First-principles data

We ran PBEsol on neutral La_Mn (site 1 of 3) in tetragonal La2CuMn3Ge4 (P-4m2) (30 atoms per supercell) and found that its DOS within ~0.4 eV of E_F is 0.655 states/eV per atom, its spin polarization near the Fermi level is -16.12 %, its net spin magnetic moment per cell is 20.41 μB and its maximum atom-resolved spin moment is 3.063 μB.
We ran HSE06 on orthorhombic PdPt5AlIn (Immm) and found that its mean atomic volume is 15.3 Å3/atom.
When hexagonal Mg3Ir2RhGa3(10-10) surface (P-62m) (18.8 Å thick film) is calculated with MS1, the work function is 4.20 eV.
We ran r2SCAN+rVV10 on gamma2-Mn5Al8 (remark: doubtful: it includes the strain energy of another functional's geometry) and found that its ΔH_f is -0.18 eV per atom. Experimentally, it has a formation enthalpy of -40.8 kcal/mol (298 K).
We ran SCAN on Cs2InBr5 (P4/mmm) (remark: doubtful: it includes the strain energy of another functional's geometry) and found that its ΔH_f is -1.68 eV per atom.
We ran r²SCAN on a neutral Co-on-Ga antisite in Mn2Co3Ga (P-3m1) (36-atom cell) and found that its DOS within ~0.4 eV of E_F is 0.757 states/eV per atom, its spin polarization near the Fermi level is 22.54 %, its net spin magnetic moment per cell is 55.53 μB and its maximum atom-resolved spin moment is 3.103 μB.
When orthorhombic LiO(0 0 1) surface (Pnma) (12.3 Å thick film) is calculated with PBEsol, the ionization potential (IP) is 3.89 eV.
We ran r²SCAN on orthorhombic SrAg2AlSe4(0 0 1) surface (I222) (3.9 Å thick film) and found that its work function is 5.61 eV.
We ran HSE06@PBE on orthorhombic ordered Si0.5Ge0.5O2(0 1 0) surface (Cmmm) (12.3 Å thick film) and found that its ionization potential (IP) is 9.13 eV.
When neutral v_Se (site 2 of 6) in triclinic RaGa2SiSe6 (P1) (30 atoms per supercell, pure elements as reference) is calculated with HSE06, the energy of formation is 2.39 eV.
When monoclinic ordered In0.5Al0.5P0.75Sb0.125As0.125 (Cm) is calculated with PET-MAD-S 1.6 (machine-learned potential), the compression modulus is 66 GPa.
We ran v2-sregTM on neutral Va_W (site 2 of 2) in orthorhombic W2MoVSe8 (Pmm2) (24 atoms per supercell) (remark: doubtful: a missing or small moment may come from starting with too little spin, or none) and found that its DOS within ~0.4 eV of E_F is 0.630 states/eV per atom.
When Au3SnBiSb (Cmcm) is calculated with HISS (remark: doubtful: the cell and its end members may not have kept one structure), the mixing energy relative to Au3SnSb2 and Au3SnBi2 in the I4/mmm structure is 3.958 meV/atom.
We ran HSEsol on tetragonal Sc2TiZn3(1 1 0) surface (P4/mmm) (9.1 Å thick film) and found that its calculated band gap is 0.00 eV.
We ran r2SCAN+SOC on tetragonal Ba5Mg4Ga (P4/mmm) (remark: doubtful: it includes the strain energy of another functional's geometry) and found that its ΔH_f is -0.12 eV per atom.
When trigonal TiP2O6F2 (P-3) is calculated with r2SCAN+D3(BJ), the mean atomic volume is 12.8 Å3/atom.